Simulation summary

crystal, symmetry, functional, V/N [Å3/atom]
MgNb₂Se₆, "P4₂/mnm, #136", SevenNet-0 (machine-learned potential), 25.0
TaWS₄, "P6̄m2, #187", PBE+D3(BJ), 18.1